At the r²SCAN level, stannic oxide [C2/m, monoclinic] shows a mean Sn-site bond distance (CN = 6) of 2.072 Å.

According to DSH, YLa7Se12 [C2, monoclinic] has a calculated Eg of 3.08 eV.

At the r²SCAN level, Fe7Pt2 [P-31m, trigonal] (remark: doubtful: the cells may be in different spin or electronic states, so their differences needn't come from the stated change) shows a lowest zone-centre optic mode frequency (negative when imaginary) of 88.17 cm-1.

At the r²SCAN level, Cs2ZrSe3 [Cmcm] (remark: without LO-TO splitting) shows a highest optical phonon frequency at Γ of 294 cm-1.